DFT results

[r2SCAN meta-GGA] D03 Fe3Ga: d ln M/d ln V = 0.72, bulk modulus = 154 GPa
[r²SCAN with spin–orbit coupling] tetragonal Bi3O4Cl [#123]: magnitude of the valence-band spin splitting = 0.00 meV, valence-band spin-splitting coefficient α = 0.00 eV Å, conduction-band spin splitting = 0.00 meV, SOC-induced spin-splitting parameter α (conduction band) = 0.00 eV Å
[r2SCAN meta-GGA] monoclinic ordered CuSe0.5S1.5 [#6]: plasma energy ħω_p = 4.76 eV, r.m.s. Fermi speed = 5.88 ×10⁵ m/s, ρ_0λ product = 13.1 ×10⁻¹⁶ Ω m², minimum plasma energy ħω_p = 4.14 eV, maximum plasma frequency = 5.33 eV, electrical resistivity times electron mean free path (ρ·λ) for transport along the best axis = 10.7 ×10⁻¹⁶ Ω m²
[r2SCAN meta-GGA] RhSe2 [Pnnm]: real part ε_1 of the complex permittivity for 633 nm light = 13, imaginary part of the dielectric constant at a wavelength of 633 nm = 12
[HSE06 hybrid DFT] triclinic Zn2Mn9O13 [#2]: calculated bandgap energy = 1.04 eV
[r2SCAN meta-GGA] Ta2NiPd6 [Fmmm]: mean interband ε″ (800–2500 nm) = 42
[r2SCAN meta-GGA] hexagonal LaGa2 [#191]: avg. Bader vol. (La) = 24.3 Å³, avg. Bader vol. (Ga) = 23.7 Å³
[r2SCAN meta-GGA] SrSn(AsO4)2 [C2/m]: hole effective mass along the b axis = 1.5 mₑ, hole effective mass at 16° from [10−1] = 2.0 mₑ, hole effective mass at 12° from [101] = 17 mₑ
[r2SCAN meta-GGA] tetragonal VPt9Ga2 [#123]: mean atoms-in-molecules (AIM) charge on V = 1.45 e, mean atoms-in-molecules (AIM) charge on Pt = -0.38 e, mean atoms-in-molecules (AIM) charge on Ga = 0.98 e
[r2SCAN meta-GGA] monoclinic Ti4NSe5 [#12]: mean interband ε″ (800–2500 nm) = 15
[r2SCAN meta-GGA] hexagonal LaCo3Ni2 [#191]: electric field gradient (EFG) V_zz at lanthanum nuclei = 1.46 ×10²¹ V/m², η of the EFG at La = 0.00, modulus of the lanthanum nuclear quadrupole coupling e²Qq/h = 7.26 MHz, highest nuclear quadrupole resonance frequency of lanthanum = 1.56 MHz, electric field gradient (EFG) V_zz at cobalt nuclei = 2.36 ×10²¹ V/m², η of the EFG at Co = 0.54
[r2SCAN meta-GGA] trigonal ScAlTeO6 [#163]: ab-plane hole mass = 5.9 mₑ, c-axis hole mass m_h,c = 1.9 mₑ
[r2SCAN meta-GGA] Ba2MgPt3Ge4 [P-4m2]: optical reflectivity R at 450 nm = 38 %, optical reflectivity R at 550 nm = 49 %, optical reflectivity R at 633 nm = 55 %, optical reflectivity R at 650 nm = 55 %
[r2SCAN meta-GGA] AgZnInF6 [P-31c]: stiffness coefficient c11 = 106 GPa, stiffness coefficient c12 = 69.9 GPa, stiffness coefficient c13 = 38.7 GPa, stiffness coefficient c33 = 41.1 GPa, stiffness coefficient c44 = 13.4 GPa, stiffness coefficient c15 = 5.4 GPa
[r2SCAN meta-GGA] orthorhombic Sr3Mg3Ag8 [#71]: interband ε_2 at 0.5 eV = 99, interband ε_2 at 0.75 eV = 52, interband ε_2 at 1 eV = 42, interband ε_2 at 1.25 eV = 27, interband ε_2 at 1.5 eV = 18, interband ε_2 at 2 eV = 8.7
[HSE06 hybrid DFT] KMgVF6 [Imma]: calculated smallest direct band-gap energy E_g,dir = 3.75 eV
[r2SCAN meta-GGA] rhombohedral ordered Rh2As0.8P0.2 [#166]: resistivity–mean free path product along the worst axis = 13.0 ×10⁻¹⁶ Ω m²
[r2SCAN meta-GGA] MnCo6In5 [Cmmm]: 5p-projected electron count per In site in the occupied bands = 2.5, occupied In 5p band centre relative to E_F = -3.88 eV
[r2SCAN meta-GGA] CuAg9 [Pmmm]: 3d-projected electron count per Cu site in the occupied bands = 9.8, occupied Cu 3d band centre relative to E_F = -2.35 eV, 4d-projected electron count per Ag site in the occupied bands = 9.9, occupied Ag 4d band centre relative to E_F = -4.81 eV
[r2SCAN meta-GGA] Rb2Se3O7 [P-1]: 4p-projected electron count per Rb site in the occupied bands = 6.0, centre of gravity of the occupied Rb 4p states with respect to the top of the valence band = -8.80 eV, 4p-projected electron count per Se site in the occupied bands = 2.2, centre of gravity of the occupied Se 4p states with respect to the top of the valence band = -4.54 eV, 2p-projected electron count per O site in the occupied bands = 4.9, centre of gravity of the occupied O 2p states with respect to the top of the valence band = -2.33 eV
[r²SCAN+rVV10] monoclinic Rb2LiPuBr6 [#14]: calculated smallest direct band-gap energy E_g,dir = 1.09 eV, calculated band gap in the presence of spin-orbit coupling = 0.96 eV
[r2SCAN meta-GGA] hexagonal YRuP [#189]: distance between the nearest ruthenium and phosphorus atoms = 2.47 angstrom, distance between the nearest yttrium and phosphorus atoms = 2.79 angstrom
[r²SCAN+rVV10] rhombohedral PbEuBr4 [#166]: formation energy = -1.64 eV atom⁻¹
[r²SCAN+U] rhombohedral YPu3O8 [#166]: electric field gradient (EFG) V_zz at yttrium nuclei = 1.17 ×10²¹ V/m², η of the EFG at Y = 0.40